1. Pb2ZrTiO6 (space group P4mm): PBEsol (remark: doubtful: it includes the strain energy of another functional's geometry) energy relative to the Pmm2 structure -9.77 meV/atom
2. Ta2O5 (space group I4/mmm): LDA energy relative to the Pmm2 structure 172.8 meV/atom